Simulation summary

DFT-r2SCAN gives hexagonal Nb3S4 [No. 176] a ZPE-induced relative change in equilibrium volume of 0.45 % of volume, a 300 K volume of 19.67 Å³/atom, a density at room temperature of 4.91 g/cm3, a static bulk modulus of 90 GPa, a K(T = 0 K) of 88 GPa and a K(T = 300 K) of 86 GPa. DFT-r2SCAN gives RuAsO4 [I41md] a mean phonon frequency of 405 cm-1, a Debye temperature from the mean phonon frequency of 777 K, a widest gap in the phonon density of states of 44 cm-1, an E_ZPE of 75.3 meV/atom and an isochoric specific heat capacity (298 K) of 0.451 J/g·K.